Calculated properties

Task: estimate the r²SCAN result for an In atom (bonded to 5 O; 3.79 Å from the defect) at interstitial H (charge -1; as a hydroxyl; nearest metals Ga at 2.5 Å, Zn at 2.6 Å, Ga at 2.6 Å, In at 2.8 Å and Ga at 3.0 Å) in amorphous InGaZnO4 (cooled at 270 K/ps) (remark: not checked against measurements; a learned potential made the glass; metals trap two of the electrons, and in HSE06 such forms are almost never as stable as charge +1; includes a lasting rearrangement of the glass; without the cell's charged background, about 0.2 eV higher per unit of positive charge; with the core hole its sign may differ).
Answer: initial-state In 1s binding-energy shift (relative to its element's mean in the defect-free film) 0.36 eV and initial-state In 1s binding-energy shift (relative to the same atom without the defect) 0.00 eV

Q: What does r²SCAN give for an In atom (bonded to 5 O; 3.02 Å from the defect) at interstitial H (charge -1; as a hydroxyl; nearest metals Ga at 2.5 Å, In at 2.7 Å, Ga at 2.8 Å, In at 3.0 Å and Zn at 3.1 Å) in amorphous In-Ga-Zn oxide (In:Ga:Zn = 1:1:2) (remark: not checked against measurements; a learned potential made the glass; the structure isn't a minimum in HSE06; metals trap two of the electrons, and in HSE06 such forms are almost never as stable as charge +1; includes a lasting rearrangement of the glass; without the cell's charged background, about 0.2 eV higher per unit of positive charge; with the core hole its sign may differ)?
A: The initial-state In 1s binding-energy shift (relative to its element's mean in the defect-free film) is 0.01 eV and the initial-state In 1s binding-energy shift (relative to the same atom without the defect) is 0.51 eV.

Q: What does r²SCAN give for an In atom (bonded to 5 O; 3.41 Å from the defect) at interstitial H (charge -1; as a hydroxyl; nearest metals Ga at 2.4 Å, Zn at 2.5 Å, In at 2.6 Å, Zn at 2.7 Å and Ga at 3.1 Å) in amorphous indium gallium zinc oxide with an atomic ratio of In:Ga:Zn = 2:1:1 (remark: not checked against measurements; a learned potential made the glass; metals trap two of the electrons, and in HSE06 such forms are almost never as stable as charge +1; includes a lasting rearrangement of the glass; without the cell's charged background, about 0.2 eV higher per unit of positive charge; with the core hole its sign may differ)?
A: The initial-state In 1s binding-energy shift (relative to its element's mean in the defect-free film) is 0.03 eV and the initial-state In 1s binding-energy shift (relative to the same atom without the defect) is 0.06 eV.

Q: What does r²SCAN give for an In atom (bonded to 5 O; to 6 O without the defect; 2.28 Å from the defect) at an O vacancy (charge +2; the missing O was bonded to 3 In; nearest metals In at 2.3 Å, In at 2.3 Å, In at 2.5 Å, In at 3.1 Å and In at 3.2 Å) in amorphous In-Ga-Zn oxide (In:Ga:Zn = 10:1:1) (remark: not checked against measurements; a learned potential made the glass; without the cell's charged background, about 0.2 eV higher per unit of positive charge; with the core hole its sign may differ)?
A: The initial-state In 1s binding-energy shift (relative to its element's mean in the defect-free film) is 0.54 eV and the initial-state In 1s binding-energy shift (relative to the same atom without the defect) is 0.26 eV.

Q: What does r²SCAN give for an In atom (bonded to 6 O; to 5 O without the defect; 3.68 Å from the defect) at interstitial H (charge -1; as H on metal; nearest metals In at 1.8 Å, In at 1.9 Å, Ga at 2.8 Å, Ga at 3.2 Å and In at 3.5 Å) in indium gallium oxide (amorphous, 3 In per 1 Ga) (remark: not checked against measurements; a learned potential made the glass; usually not the lowest form at this charge; without the cell's charged background, about 0.2 eV higher per unit of positive charge; with the core hole its sign may differ)?
A: The initial-state In 1s binding-energy shift (relative to its element's mean in the defect-free film) is 0.09 eV and the initial-state In 1s binding-energy shift (relative to the same atom without the defect) is 0.12 eV.

Task: estimate the r²SCAN result for an In atom (bonded to 5 O; to 4 O without the defect; 2.89 Å from the defect) at interstitial H (charge -1; as H on metal; nearest metals In at 1.9 Å, In at 2.1 Å, In at 2.9 Å, In at 3.0 Å and Zn at 3.4 Å) in amorphous indium gallium zinc oxide with an atomic ratio of In:Ga:Zn = 4:1:1 (remark: not checked against measurements; a learned potential made the glass; usually not the lowest form at this charge; without the cell's charged background, about 0.2 eV higher per unit of positive charge; with the core hole its sign may differ).
Answer: initial-state In 1s binding-energy shift (relative to its element's mean in the defect-free film) 0.12 eV and initial-state In 1s binding-energy shift (relative to the same atom without the defect) -0.32 eV

Task: estimate the r²SCAN result for an In atom (bonded to 6 O; 2.87 Å from the defect) at an O vacancy holding one H (charge -1; as H on metal; the missing O was bonded to 3 In; nearest metals In at 1.5 Å, In at 2.1 Å, In at 2.4 Å, Zn at 2.4 Å and In at 3.6 Å) in indium zinc oxide (amorphous, 2 In per 1 Zn) (remark: not checked against measurements; a learned potential made the glass; it may ionize in a larger cell; metals trap two of the electrons, and in HSE06 such forms are almost never as stable as charge +1; includes a lasting rearrangement of the glass; without the cell's charged background, about 0.2 eV higher per unit of positive charge; with the core hole its sign may differ).
Answer: initial-state In 1s binding-energy shift (relative to its element's mean in the defect-free film) 0.15 eV and initial-state In 1s binding-energy shift (relative to the same atom without the defect) -0.23 eV

Task: estimate the r²SCAN result for an In atom (bonded to 5 O; 2.65 Å from the defect) at an O vacancy holding two H (charge +2; as one H on metal and a hydroxyl; the missing O was bonded to 3 In; nearest metals In at 2.1 Å, In at 2.1 Å, In at 2.3 Å, In at 3.4 Å and In at 3.6 Å) in indium zinc oxide (amorphous, 5 In per 1 Zn) (remark: not checked against measurements; a learned potential made the glass; includes a lasting rearrangement of the glass; without the cell's charged background, about 0.2 eV higher per unit of positive charge; with the core hole its sign may differ).
Answer: initial-state In 1s binding-energy shift (relative to its element's mean in the defect-free film) 0.12 eV and initial-state In 1s binding-energy shift (relative to the same atom without the defect) 0.00 eV

Task: estimate the r²SCAN result for an In atom (with a share of the trapped electrons; neighbours O at 2.09, 2.27 and 2.37 Å; nearest metal Zn at 2.74 Å; 2.63 Å from the defect) at interstitial H (charge -1; as a hydroxyl; nearest metals Zn at 2.5 Å, Zn at 2.5 Å, In at 2.6 Å, In at 2.9 Å and In at 3.0 Å) in amorphous indium gallium zinc oxide with an atomic ratio of In:Ga:Zn = 4:2:3 (remark: not checked against measurements; a learned potential made the glass; it may ionize in a larger cell; metals trap two of the electrons, and in HSE06 such forms are almost never as stable as charge +1; without the cell's charged background, about 0.2 eV higher per unit of positive charge; with the core hole its sign may differ).
Answer: initial-state In 1s binding-energy shift (relative to its element's mean in the defect-free film) 0.29 eV and initial-state In 1s binding-energy shift (relative to the same atom without the defect) 0.20 eV

Q: What does r²SCAN give for an In atom (bonded to 6 O; 2.56 Å from the defect) at an O vacancy holding two H (charge +2; as one H on metal and a hydroxyl; the missing O was bonded to 1 In and 3 Zn; nearest metals Zn at 2.0 Å, Zn at 2.3 Å, Zn at 2.4 Å, In at 2.4 Å and Zn at 3.2 Å) in amorphous In-Zn oxide (In:Zn = 1:3) (remark: not checked against measurements; a learned potential made the glass; without the cell's charged background, about 0.2 eV higher per unit of positive charge; with the core hole its sign may differ)?
A: The initial-state In 1s binding-energy shift (relative to its element's mean in the defect-free film) is 0.23 eV and the initial-state In 1s binding-energy shift (relative to the same atom without the defect) is 0.17 eV.

Q: What does r²SCAN give for an In atom (bonded to 5 O; to 6 O without the defect; 2.66 Å from the defect) (the lower in shift of 2 such) at an O vacancy (charge +2; the missing O was bonded to 4 In; nearest metals In at 2.4 Å, Ga at 2.4 Å, In at 2.6 Å, In at 2.7 Å and In at 2.7 Å) in amorphous indium gallium zinc oxide with an atomic ratio of In:Ga:Zn = 3:1:1 (remark: not checked against measurements; a learned potential made the glass; the structure isn't a minimum in HSE06; without the cell's charged background, about 0.2 eV higher per unit of positive charge; with the core hole its sign may differ)?
A: The initial-state In 1s binding-energy shift (relative to its element's mean in the defect-free film) is -0.04 eV and the initial-state In 1s binding-energy shift (relative to the same atom without the defect) is 0.12 eV.

Task: estimate the r²SCAN result for an In atom (with a share of the trapped electrons; neighbours O at 2.20, 2.20, 2.25 and 2.46 Å; nearest metal Zn at 2.85 Å; 3.07 Å from the defect) at interstitial H (charge -1; as a hydroxyl; nearest metals Zn at 2.3 Å, Zn at 2.4 Å, Zn at 2.4 Å, Zn at 2.5 Å and In at 2.8 Å) in indium zinc oxide (amorphous, 1 In per 5 Zn) (remark: not checked against measurements; a learned potential made the glass; it may ionize in a larger cell; metals trap two of the electrons, and in HSE06 such forms are almost never as stable as charge +1; without the cell's charged background, about 0.2 eV higher per unit of positive charge; with the core hole its sign may differ).
Answer: initial-state In 1s binding-energy shift (relative to its element's mean in the defect-free film) 0.36 eV and initial-state In 1s binding-energy shift (relative to the same atom without the defect) -0.02 eV

Q: What does r²SCAN give for an In atom (with a share of the trapped electrons; neighbours O at 2.07, 2.11 and 2.16 Å; nearest metal In at 2.80 Å; 1.76 Å from the defect) at an O vacancy (charge 0; the missing O was bonded to 4 In; nearest metals In at 1.8 Å, In at 2.0 Å, In at 2.6 Å, In at 3.0 Å and In at 3.7 Å) in In2O3 in the amorphous phase (remark: not checked against measurements; a learned potential made the glass; it may ionize in a larger cell; with the core hole its sign may differ)?
A: The initial-state In 1s binding-energy shift (relative to its element's mean in the defect-free film) is 0.44 eV and the initial-state In 1s binding-energy shift (relative to the same atom without the defect) is 0.29 eV.

Q: What does r²SCAN give for an In atom (neighbours O at 2.05, 2.09, 2.12, 2.20 and 2.22 Å; nearest metal Ga at 3.10 Å) in indium gallium oxide (amorphous, 2 In per 1 Ga) (sample 2, generated by quenching, no defect introduced) (remark: not checked against measurements; a learned potential made the glass)?
A: The initial-state In 1s binding-energy shift (relative to its element's mean in the defect-free film) is -0.01 eV.

Task: estimate the r²SCAN result for an In atom (with a share of the trapped electrons; neighbours O at 2.17, 2.17, 2.37, 2.47 and 2.56 Å; nearest metal In at 2.79 Å; 3.9 Å from the defect) at an O vacancy holding one H (charge -1; as H on metal; the missing O was bonded to 1 In, 1 Ga and 1 Zn; nearest metals Ga at 1.9 Å, Zn at 1.9 Å, In at 2.2 Å, In at 3.5 Å and Ga at 3.5 Å) in amorphous indium gallium zinc oxide with an atomic ratio of In:Ga:Zn = 2:1:2 (remark: not checked against measurements; a learned potential made the glass; it may ionize in a larger cell; metals trap two of the electrons, and in HSE06 such forms are almost never as stable as charge +1; without the cell's charged background, about 0.2 eV higher per unit of positive charge; with the core hole its sign may differ).
Answer: initial-state In 1s binding-energy shift (relative to its element's mean in the defect-free film) 0.17 eV and initial-state In 1s binding-energy shift (relative to the same atom without the defect) -0.32 eV

Task: estimate the r²SCAN result for an In atom (bonded to 5 O; to 4 O without the defect; 3.53 Å from the defect) at interstitial H (charge -1; as H on metal; nearest metals Ga at 1.6 Å, In at 2.5 Å, In at 2.7 Å, Ga at 3.2 Å and Ga at 3.3 Å) in amorphous indium gallium zinc oxide with an atomic ratio of In:Ga:Zn = 3:2:1 (remark: not checked against measurements; a learned potential made the glass; usually not the lowest form at this charge; includes a lasting rearrangement of the glass; without the cell's charged background, about 0.2 eV higher per unit of positive charge; with the core hole its sign may differ).
Answer: initial-state In 1s binding-energy shift (relative to its element's mean in the defect-free film) 0.08 eV and initial-state In 1s binding-energy shift (relative to the same atom without the defect) -0.07 eV

Q: What does r²SCAN give for an In atom (bonded to 5 O; 3.96 Å from the defect) at interstitial H (charge -1; as a hydroxyl; nearest metals Ga at 2.6 Å, In at 2.6 Å, In at 2.6 Å, In at 2.7 Å and In at 3.2 Å) in indium gallium oxide (amorphous, 1 In per 1 Ga) (remark: not checked against measurements; a learned potential made the glass; it may ionize in a larger cell; metals trap two of the electrons, and in HSE06 such forms are almost never as stable as charge +1; without the cell's charged background, about 0.2 eV higher per unit of positive charge; with the core hole its sign may differ)?
A: The initial-state In 1s binding-energy shift (relative to its element's mean in the defect-free film) is -0.04 eV and the initial-state In 1s binding-energy shift (relative to the same atom without the defect) is -0.09 eV.

Task: estimate the r²SCAN result for an In atom (bonded to 5 O; 3.52 Å from the defect) at an O vacancy holding one H (charge -1; as H on metal; the missing O was bonded to 4 In; nearest metals In at 2.0 Å, In at 2.1 Å, In at 2.2 Å, In at 2.8 Å and Ga at 3.3 Å) in indium gallium oxide (amorphous, 1 In per 2 Ga) (remark: not checked against measurements; a learned potential made the glass; metals trap two of the electrons, and in HSE06 such forms are almost never as stable as charge +1; without the cell's charged background, about 0.2 eV higher per unit of positive charge; with the core hole its sign may differ).
Answer: initial-state In 1s binding-energy shift (relative to its element's mean in the defect-free film) -0.21 eV and initial-state In 1s binding-energy shift (relative to the same atom without the defect) -0.07 eV

Task: estimate the r²SCAN result for an In atom (neighbours O at 2.03, 2.08, 2.10, 2.19 and 2.40 Å; nearest metal Ga at 2.93 Å) in amorphous In-Ga-Zn oxide (In:Ga:Zn = 1:3:2) (defect-free, quenched sample 1) (remark: not checked against measurements; a learned potential made the glass).
Answer: initial-state In 1s binding-energy shift (relative to its element's mean in the defect-free film) -0.11 eV

Task: estimate the r²SCAN result for an In atom (bonded to 5 O; 3.47 Å from the defect) at an O vacancy (charge +2; the missing O was bonded to 2 In and 2 Zn; nearest metals Zn at 2.3 Å, In at 2.5 Å, In at 2.7 Å, Zn at 3.1 Å and Zn at 3.2 Å) in indium zinc oxide (amorphous, 1 In per 1 Zn) (remark: not checked against measurements; a learned potential made the glass; without the cell's charged background, about 0.2 eV higher per unit of positive charge; with the core hole its sign may differ).
Answer: initial-state In 1s binding-energy shift (relative to its element's mean in the defect-free film) -0.03 eV and initial-state In 1s binding-energy shift (relative to the same atom without the defect) 0.14 eV

Task: estimate the r²SCAN result for an In atom (bonded to 6 O; 3.80 Å from the defect) at an O vacancy (charge +2; the missing O was bonded to 4 In; nearest metals In at 2.1 Å, In at 2.2 Å, In at 2.4 Å, In at 2.8 Å and Zn at 3.0 Å) in indium zinc oxide (amorphous, 1 In per 2 Zn) (remark: not checked against measurements; a learned potential made the glass; includes a lasting rearrangement of the glass; without the cell's charged background, about 0.2 eV higher per unit of positive charge; with the core hole its sign may differ).
Answer: initial-state In 1s binding-energy shift (relative to its element's mean in the defect-free film) -0.01 eV and initial-state In 1s binding-energy shift (relative to the same atom without the defect) 0.05 eV

Task: estimate the r²SCAN result for an In atom (bonded to 6 O; 3.21 Å from the defect) at interstitial H (charge +1; as a hydroxyl; nearest metals In at 2.5 Å, Zn at 2.5 Å, Zn at 2.5 Å, Zn at 2.7 Å and In at 2.8 Å) in amorphous indium gallium zinc oxide with an atomic ratio of In:Ga:Zn = 1:1:4 (remark: not checked against measurements; a learned potential made the glass; includes a lasting rearrangement of the glass; without the cell's charged background, about 0.2 eV higher per unit of positive charge; with the core hole its sign may differ).
Answer: initial-state In 1s binding-energy shift (relative to its element's mean in the defect-free film) -0.59 eV and initial-state In 1s binding-energy shift (relative to the same atom without the defect) -0.01 eV

Task: estimate the r²SCAN result for an In atom (with a share of the trapped electrons; neighbours O at 2.11, 2.16 and 2.34 Å; nearest metal Ga at 2.65 Å; 2.75 Å from the defect) at interstitial H (charge -1; as a hydroxyl; nearest metals Ga at 2.3 Å, In at 2.5 Å, In at 2.7 Å, In at 2.9 Å and Zn at 3.2 Å) in amorphous indium gallium zinc oxide with an atomic ratio of In:Ga:Zn = 2:2:1 (remark: not checked against measurements; a learned potential made the glass; metals trap two of the electrons, and in HSE06 such forms are almost never as stable as charge +1; without the cell's charged background, about 0.2 eV higher per unit of positive charge; with the core hole its sign may differ).
Answer: initial-state In 1s binding-energy shift (relative to its element's mean in the defect-free film) 0.53 eV and initial-state In 1s binding-energy shift (relative to the same atom without the defect) 0.59 eV

Q: What does r²SCAN give for an In atom (with a share of the trapped electrons; neighbours O at 2.06, 2.13 and 2.20 Å; nearest metal Zn at 2.56 Å; 2.83 Å from the defect) at interstitial H (charge -1; as a hydroxyl; nearest metals Zn at 2.7 Å, In at 2.8 Å, In at 2.8 Å, In at 2.8 Å and Zn at 2.9 Å) in amorphous In-Ga-Zn oxide (In:Ga:Zn = 5:1:3) (remark: not checked against measurements; a learned potential made the glass; it may ionize in a larger cell; metals trap two of the electrons, and in HSE06 such forms are almost never as stable as charge +1; includes a lasting rearrangement of the glass; without the cell's charged background, about 0.2 eV higher per unit of positive charge; with the core hole its sign may differ)?
A: The initial-state In 1s binding-energy shift (relative to its element's mean in the defect-free film) is 0.19 eV and the initial-state In 1s binding-energy shift (relative to the same atom without the defect) is 0.61 eV.